Computed values

[r2SCAN + spin-orbit coupling] ordered BeSn0.5Ge0.5As2 (I-4, tetragonal) (remark: The undoped crystal's own electrons and holes change the coefficient by 10 μV/K or more up to 10¹⁸ per cm³ at 900 K, and the second set's often at heavier doping and lower temperature too. Those values hang on the gap, and on giving electrons and holes the same relaxation time. r2SCAN usually makes a gap too narrow. HSE06 gives these bands a gap of 1.19 eV): Seebeck coefficient S of the undoped material at 600 K = 1 μV/K, Seebeck coefficient S of the undoped material at 900 K = 10 μV/K